formula; case; theory; remark; result
gas-phase reaction Ru(EtCp)2 + SiH(NH2)3 → RuH(EtCp) + Si(NH2)3(cyclo[C(CH2CH3)CHCHCHCH]); "second reactant: a molecular model of a hydride on nitride; surface modeled: silicon nitride"; ωB97X-D3(BJ); -; "Ru-C distance (reacting bond in the first reactant) 2.16 Å; Ru-C Mayer bond order (reacting bond in the first reactant) 2.42; Hirshfeld charge on the Ru in the first reactant 0.30 e; Si-H distance (reacting bond in the second reactant) 1.49 Å; Si-H Mayer bond order (reacting bond in the second reactant) 0.95; Hirshfeld charge on the Si in the second reactant 0.42 e"
reactant complex of the gas-phase reaction Ru(cyclo[CHCHCHCHN])(EtCp) + Si(OH)(NH2)3 → Ru(cyclo[CHCHCHCHN])(OSi(NH2)3) + EtCpH; "singlet; second reactant: a molecular model of a silanol on nitride; surface modeled: silicon nitride; EtCpH: 1-ethylcyclopentadiene"; ωB97X-D3(BJ); -; "Ru-C distance (bond that the reaction breaks) 2.15 Å; Ru-C Mayer bond order (bond that the reaction breaks) 2.55; H-O distance (bond that the reaction breaks) 0.98 Å; H-O Mayer bond order (bond that the reaction breaks) 0.89; Ru-O distance (bond that the reaction forms) 3.77 Å; Ru-O Mayer bond order (bond that the reaction forms) 0.00"
entrance-channel complex for Ru(C6H6)(g) + C6H5OH(g) → RuH(OC6H5)(C6H6)(g); "triplet; second reactant: a molecular model of a phenolic hydroxyl; surface modeled: an oxidised carbon mask, or a resist"; ωB97X-D3(BJ); -; "Ru-C distance (shortest additional bond between the two reactants) 2.21 Å; Ru-C Mayer bond order (shortest additional bond between the two reactants) 0.45; Ru-C distance (longest additional bond between the two reactants) 2.73 Å; Ru-C Mayer bond order (longest additional bond between the two reactants) 0.14; total Hirshfeld charge on the first reactant's atoms 0.08 e; net spin population on the first reactant's atoms 1.51"
gas-phase reaction Ru(EtCp)(dmpd) + C6H5OH → Ru(OC6H5)(EtCp) + Hdmpd; "second reactant: a molecular model of a phenolic hydroxyl; surface modeled: an oxidised carbon mask, or a resist; Hdmpd: 2,4-dimethyl-1,3-pentadiene, dmpd: 2,4-dimethylpentadienyl"; ωB97X-D3(BJ); -; "Ru-C distance (reacting bond in the first reactant) 2.13 Å; Ru-C Mayer bond order (reacting bond in the first reactant) 2.96; Hirshfeld charge on the Ru in the first reactant 0.34 e; H-O distance (reacting bond in the second reactant) 0.96 Å; H-O Mayer bond order (reacting bond in the second reactant) 0.96"
gaseous Ru(CO)⁺; quartet, cation of: carbonylruthenium; ωB97X-D3(BJ); -; Ru-C distance 1.948 Å
gaseous Ru(CO)4(PMe3); -; PBE0-D3(BJ); -; "Ru-C distance (centre to ligand) 1.921 Å; Ru-P distance (centre to ligand) 2.353 Å; intrinsic atomic orbital charge on the central Ru 0.43 e; Bader charge on the central Ru 0.59 e"
reactant complex of the gas-phase ligand exchange Ru(C2H5)Cp(CO)2 + Al(CH3)3 → Ru(CH3)Cp(CO)2 + Al(C2H5)(CH3)2; singlet; ωB97X-D3(BJ); -; "Ru-C distance (bond that the reaction breaks) 2.14 Å; Ru-C Mayer bond order (bond that the reaction breaks) 0.91; Al-C distance (bond that the reaction breaks) 1.97 Å; Al-C Mayer bond order (bond that the reaction breaks) 1.07; Ru-C distance (bond that the reaction forms) 4.22 Å; Ru-C Mayer bond order (bond that the reaction forms) 0.00"
transition state of the gas-phase protolysis Ru(EtCp)(dmpd) + HCOOH → Ru(EtCp)(HCOO) + Hdmpd; "singlet path; Hdmpd: 2,4-dimethyl-1,3-pentadiene, dmpd: 2,4-dimethylpentadienyl"; ωB97X-D3(BJ); -; "Ru-C distance (breaking bond) 2.09 Å; Ru-C Mayer bond order (breaking bond) 1.84; H-O distance (breaking bond) 1.33 Å; H-O Mayer bond order (breaking bond) 0.35; Ru-O distance (forming bond) 2.15 Å; Ru-O Mayer bond order (forming bond) 0.45"
transition state of the gas-phase reaction Ru(C2H5)Cp(CO)2 + HOSiH2OSiH2OH → Ru(OSiH2OSiH2OH)Cp(CO)2 + C2H6; "singlet path, step 2 of 2; second reactant: a molecular model of a pair of neighbouring silanols; surface modeled: silica"; ωB97X-D3(BJ); -; "Ru-C distance (bond that the reaction breaks) 2.99 Å; Ru-C Mayer bond order (bond that the reaction breaks) 0.18; H-O distance (bond that the reaction breaks) 2.16 Å; H-O Mayer bond order (bond that the reaction breaks) 0.04; Ru-O distance (bond that the reaction forms) 2.99 Å; Ru-O Mayer bond order (bond that the reaction forms) 0.08"
transition state of the gas-phase reaction Ru(C2H5)Cp(CO)2 + Si(NH2)4 → Ru(NH2)Cp(CO)2 + Si(NH2)3(CH2CH3); "singlet path; second reactant: a molecular model of an amino group; surface modeled: silicon nitride"; ωB97X-D3(BJ); another of the model's groups binds in the highest saddle, which may lie too low; "Ru-C distance (breaking bond) 2.70 Å; Ru-C Mayer bond order (breaking bond) 0.18; Si-N distance (breaking bond) 1.80 Å; Si-N Mayer bond order (breaking bond) 0.90; Ru-N distance (forming bond) 2.13 Å; Ru-N Mayer bond order (forming bond) 0.47"
the gas-phase reaction Ru(C2H5)Cp(CO)2 + cyclo[OSiH2OSiH2OSiH2] → Ru(OSiH2OSiH2OSiH2CH2CH3)Cp(CO)2; "second reactant: a molecular model of a siloxane ring of three Si; surface modeled: silica"; ωB97X-D3(BJ); -; "Ru-C distance (broken bond, in the product) 4.50 Å; Ru-C Mayer bond order (broken bond, in the product) 0.00; Ru-O distance (new bond in the product) 2.06 Å; Ru-O Mayer bond order (new bond in the product) 0.60; Si-C distance (new bond in the product) 1.86 Å; Si-C Mayer bond order (new bond in the product) 1.09"
the transition state of the gas-phase ligand exchange Ru(C2H5)Cp(CO)2 + AlH3 → RuH(C2H5)(CO)2 + AlH2Cp; singlet path, step 1 of 2; ωB97X-D3(BJ); -; "Ru-C distance (bond that the reaction breaks) 2.27 Å; Ru-C Mayer bond order (bond that the reaction breaks) 1.22; Al-H distance (bond that the reaction breaks) 1.60 Å; Al-H Mayer bond order (bond that the reaction breaks) 0.78; Ru-H distance (bond that the reaction forms) 2.36 Å; Ru-H Mayer bond order (bond that the reaction forms) 0.15"
gas-phase reaction Ru(C2H5)Cp(CO)2 + Si(OH)(CH3)(OSiH3)2 → Ru(OSi(CH3)(OSiH3)2)Cp(CO)2 + C2H6; "second reactant: a molecular model of a silanol beside a methyl; surface modeled: a low-k organosilicate"; ωB97X-D3(BJ); -; "Ru-C distance (reacting bond in the first reactant) 2.13 Å; Ru-C Mayer bond order (reacting bond in the first reactant) 0.91; Hirshfeld charge on the Ru in the first reactant 0.33 e; H-O distance (reacting bond in the second reactant) 0.96 Å; H-O Mayer bond order (reacting bond in the second reactant) 0.93"
product complex of the gas-phase protolysis Ru(EtCp)(dmpd) + HI → Ru(EtCp)I + Hdmpd; "singlet; Hdmpd: 2,4-dimethyl-1,3-pentadiene, dmpd: 2,4-dimethylpentadienyl"; ωB97X-D3(BJ); -; "Ru-C distance (bond that the reaction breaks) 2.13 Å; Ru-C Mayer bond order (bond that the reaction breaks) 2.37; H-I distance (bond that the reaction breaks) 3.28 Å; H-I Mayer bond order (bond that the reaction breaks) 0.00; Ru-I distance (bond that the reaction forms) 2.67 Å; Ru-I Mayer bond order (bond that the reaction forms) 0.82"
intermediate of the gas-phase ligand exchange Ru(EtCp)(dmpd) + AlH3 → RuH(EtCp) + AlH2(dmpd); "singlet, with both the old and the new bonds; dmpd: 2,4-dimethylpentadienyl"; ωB97X-D3(BJ); -; "Ru-C distance (bond that the reaction breaks) 2.17 Å; Ru-C Mayer bond order (bond that the reaction breaks) 1.32; Al-H distance (bond that the reaction breaks) 1.81 Å; Al-H Mayer bond order (bond that the reaction breaks) 0.43; Ru-H distance (bond that the reaction forms) 1.65 Å; Ru-H Mayer bond order (bond that the reaction forms) 0.50"
transition state of the gas-phase protolysis Ru(EtCp)(dmpd) + HI → Ru(EtCp)I + Hdmpd; "singlet path, step 1 of 2; Hdmpd: 2,4-dimethyl-1,3-pentadiene, dmpd: 2,4-dimethylpentadienyl"; ωB97X-D3(BJ); -; "Ru-C distance (bond that the reaction breaks) 2.14 Å; Ru-C Mayer bond order (bond that the reaction breaks) 2.82; H-I distance (bond that the reaction breaks) 2.10 Å; H-I Mayer bond order (bond that the reaction breaks) 0.47; Ru-I distance (bond that the reaction forms) 3.80 Å; Ru-I Mayer bond order (bond that the reaction forms) 0.11"